Simulation summary

Formula; Space group; System; Theory; Result; observed
Ba2NH3; P3m1; -; r²SCAN; magnetic moment 0.0 μB/atom; -
Sc2AlF9; P-3m1; (10-10) slab; r²SCAN; surface energy 0.9 J/m2; -
(dimethylamino)trichlorogermane (400 °C); -; -; B3LYP-D3(BJ) saddle energies with OrbMol vibrations in transition-state theory and a hole-coating simulation; "log₁₀ of the saturation dose for coating the hole, in Pa·s 4.16; log₁₀ of the slower surface's fractional coverage θ_slow -0.05"; -
CoNbO4; C2/m; -; HSE06; computed min. direct gap 3.37 eV; -
Rh on Ru(0001) at 10 Pa and 160 °C; -; -; PBE; "lowest ΔE for place exchange with the second layer 0.35 eV; O + H barrier height 1.18 eV; OH + H reaction barrier 0.78 eV; cleaning time (log10 of the value in seconds) 0.33"; -
Al2SeS; P2/m; -; r2SCAN+D4; formation energy -0.9 eV atom⁻¹; -
VCu2Ga5; I4/mmm; -; r²SCAN; magnetic moment 0.0 μB/atom; -
Rb2TaSbO6; Fm-3m; -; r²SCAN; atomic volume 13 Å3/atom; -
Li2CuO2 (dilithium cuprate); Immm; -; r²SCAN; volumetric mass density 3.73 g/cm3; density = 3.68 g/cm³ (single crystal, X-ray diffraction)
AcCuGe; P63/mmc; -; r²SCAN; formation energy -0.7 eV atom⁻¹; -
Ba2PdH; I41/amd; -; r²SCAN; "volumetric mass density 5.24 g/cm3; formation energy with respect to competing phases 72 meV/atom; cohesive energy per atom 3.11 eV atom⁻¹; D(E_F) 0.50 per eV per atom"; -
ZrO2: monoclinic ZrO2 with 1 Nb added, and 1 O and 1 Zr removed, in charge state +1, structure ecf8d8; -; -; PBEsol; energy referenced to the starting point -0.06 eV; -
ThCu2Sn2; P4/nmm; -; r2SCAN+rVV10; "volumetric mass density 9.66 g/cm3; cohesive energy per atom 4.72 eV atom⁻¹; D(E_F) 0.21 per eV per atom"; -
LiBaHTe; P3m1; (01-12) slab; r2SCAN+rVV10; surface energy 0.6 J/m2; -
CsBa2NbO5; I4/mcm; -; r²SCAN; formation energy -2.8 eV atom⁻¹; -
CsIr2Si2; I4/mmm; -; r²SCAN; formation energy -0.5 eV atom⁻¹; -